We ran rev-vdW-DF2 on As incorporated on the P sublattice in LiFeP in P4/nmm (1 in 8) and found that its density of states within about 0.4 eV of the Fermi level is 0.522 states/eV per atom.
When CoAl5(0 0 1) in P2/m (19.4 Å film) is calculated with PBEsol, the density of states within about 0.2 eV of the Fermi level is 0.496 states/eV per atom.
When IrCoSi4(1 0 1) in P4/mmm (6.4 Å film) is calculated with r2SCAN, the density of states within about 0.2 eV of the Fermi level is 0.429 states/eV per atom.
When an isolated sheet of WSSe in P-3m1 (5 layers) is calculated with optB88-vdW (remark: doubtful), the electron affinity is 4.4 eV.